First-principles data

With HSE06, we obtain for S substituting for O (site 7 of 8) in CaLa3Ti4O12 [Pm] (1 in 24) (remark: doubtful: the cells may differ in a second way, such as a distortion that only some of them made, so their differences needn't come from the stated change) a density of states N(E) averaged over approximately E$_F$ ± 0.4 eV of 0.265 states/eV per atom.

Calculations on GaTa$_4$Te$_4$S$_4$ [F$\bar{4}$3m] with LDA yield a density of states N(E) averaged over approximately E$_F$ ± 0.4 eV of 0.591 states/eV per atom.

With WC, we obtain for a magnesium-for-silver substitution (site 5 of 5) in CuAg$_4$ [P4/mmm] (Mg doping level: 12.5%) a density of states N(E) averaged over approximately E$_F$ ± 0.4 eV of 0.279 states/eV per atom.

With r2SCAN, we obtain for a neutral vacancy on the copper sublattice in Al$_5$Cu$_2$ [R$\bar{3}$m] (supercell of 49 atoms) a density of states N(E) averaged over approximately E$_F$ ± 0.4 eV of 0.328 states/eV per atom.

With MS-PBEl, we obtain for ScNb2O6 [P21/c] a density of states N(E) averaged over approximately E$_F$ ± 0.4 eV of 0.383 states/eV per atom.

With PBEsol, we obtain for neutral antisite rhodium on the magnesium sublattice (12-fold site) in RhZrMg$_2$ [C2/m] (supercell of 32 atoms) a density of states N(E) averaged over approximately E$_F$ ± 0.4 eV of 0.604 states/eV per atom.

With LDA, we obtain for a neutral vacancy on the zinc sublattice in ZnCaSi [P6$_3$/mmc] (supercell of 54 atoms) a density of states N(E) averaged over approximately E$_F$ ± 0.4 eV of 0.260 states/eV per atom.

Calculations on Fe substituting for Co in Co2Pt7 [Fmmm] (1 in 6) with PBEsol yield a density of states N(E) averaged over approximately E$_F$ ± 0.4 eV of 1.047 states/eV per atom, a spin polarization P close to the Fermi level of -29.36 %, a net spin magnetic moment per cell of 19.64 μB and a largest on-site spin moment of 3.146 μB.

Calculations on a neutral hydrogen interstitial in NiHf$_6$Se$_2$ [P31m] (supercell of 27 atoms) with r2SCAN yield a density of states N(E) averaged over approximately E$_F$ ± 0.4 eV of 0.538 states/eV per atom.

Calculations on neutral antisite niobium on the molybdenum sublattice (next to 8 Mo) in Mo$_8$Nb [I4/mmm] (supercell of 27 atoms) with r2SCAN yield a density of states N(E) averaged over approximately E$_F$ ± 0.4 eV of 0.558 states/eV per atom.

Calculations on Al3N2As [P3m1] with r2SCAN yield a density of states N(E) averaged over approximately E$_F$ ± 0.4 eV of 0.094 states/eV per atom.

Calculations on a vanadium-for-molybdenum substitution in Cr$_4$MoNb [F$\bar{4}$3m] (1-in-4 replacement) with GAM yield a density of states N(E) averaged over approximately E$_F$ ± 0.4 eV of 1.332 states/eV per atom.

Calculations on a neutral vacancy on the silicon sublattice (site 6 of 6) in SnSi$_3$C [R3m] (supercell of 40 atoms) with PBEsol yield a density of states N(E) averaged over approximately E$_F$ ± 0.4 eV of 0.151 states/eV per atom.

Calculations on a copper-for-silver substitution in AgW$_4$ [I4/m] (1-in-5 replacement) with BEEF-vdW yield a density of states N(E) averaged over approximately E$_F$ ± 0.4 eV of 0.813 states/eV per atom.

With r2SCAN, we obtain for neutral antisite cobalt on the copper sublattice in CuCoRu$_2$ [P$\bar{6}$m2] (supercell of 36 atoms) a density of states N(E) averaged over approximately E$_F$ ± 0.4 eV of 0.999 states/eV per atom, a spin polarization P close to the Fermi level of 11.49 % and a largest on-site spin moment of 1.889 μB.

With r2SCAN+rVV10, we obtain for Zn substituting for Ga in Ca2GaAl2 [C2/m] (1 in 6) a density of states N(E) averaged over approximately E$_F$ ± 0.4 eV of 0.436 states/eV per atom.